At the r²SCAN level, Cr2CN [P63/mmc] shows a lead of parallel spins over the best other order of -149 meV per magnetic atom. According to PBEsol+DMFT at 600 K, paramagnetic, orthorhombic BeMnO2 [Pna2_1, no. 33] (double counting: following, bands: pbesol, kelvin: 600) has a gap of the paramagnet by DMFT of 4.3 eV, a paramagnet's largest lasting local moment along one axis by DMFT of 4.82 μB and a largest instantaneous local moment along one axis by DMFT of 4.84 μB. At the r2SCAN+U level, CaNiScO4 [P21/c] shows a density of 4.52 g/cm³ and an energy above competing phases of 47 meV/atom. According to r²SCAN, Mg2NiTi5N8 [C2/m] has a volume of 9.5 Å³/atom. According to r2SCAN+rVV10, triclinic Sb3SeS3 [P-1, no. 2] has a density of 4.64 g/cm³, an energy above competing phases of 97 meV/atom, a cohesive energy of 3.10 eV/atom and a states at Fermi level of 0.16 per eV per atom. At the r²SCAN level, monoclinic Na4WO5 [P2_1/c, no. 14] shows a bulk modulus of 66 GPa. According to r2SCAN+U, monoclinic YNiNbO5 [Pc, no. 7] has an energy of formation of -2.92 eV/atom. According to revTPSS, MnRh3Al4 [Im-3m] has a density of 7.54 g/cm³ and a states at Fermi level of 0.61 per eV per atom.